1. Ru(0001)-mediated fragmentation of Al(CH$_{3}$)* into Al* and CH$_{3}$*: harmonic transition-state theory on rev-vdW-DF2 (remark: this method missed its lab check on barriers) decadic logarithm of the forward rate coefficient in s⁻¹ at 200 °C 3.5, decadic logarithm of the forward rate coefficient in s⁻¹ at 300 °C 4.9, decadic logarithm of the forward rate coefficient in s⁻¹ at 400 °C 5.9, base-10 logarithm of the per-site reverse rate constant in s⁻¹ at 300 °C and unit coverages 7.7
2. Cl-terminated Si(001)-(2×1), reaction PH3(g) + Cl* → PH2* + HCl(g) (exchange with a surface group; the two bonds swap partners) at a surface Ge atom next to Ge, periodic surface cell, 2.36 nm²: r2SCAN+rVV10 (remark: not checked against measurements) reactant adsorption energy (negative if bound) -0.13 eV, reaction energy ΔE, separated reactants → separated products 0.17 eV, energy of the adsorbed products relative to the separated reactants, before desorption 0.43 eV
3. the reaction Sc(C2H5)I2* → Sc(C2H4)I2* + H* on Al/Sc-terminated Al3Sc(111): r2SCAN+rVV10//rev-vdW-DF2 (remark: the same calculation in rev-vdW-DF2 missed its lab check; the barrier may be too low, as DFT didn't follow the whole path) activation energy from the adsorbed reactant 0.84 eV
4. Cu$_{2}$O(100) with a bridging OH density of 5.6 nm⁻², as a model of the native oxide on Cu, reaction C4H9S* + H2 → BuSH + H* at a full inhibitor layer of butanethiol (bound by BuSH + OH* → C4H9S* + H2O; 5.6 per nm²), simulation cell cross-section 1.43 nm²: r2SCAN+rVV10 (remark: this method missed its lab check on layers' densities and losses; a higher saddle may lie on the way) saddle-point energy relative to the isolated reactants 1.68 eV, highest barrier measured from an on-path minimum 1.25 eV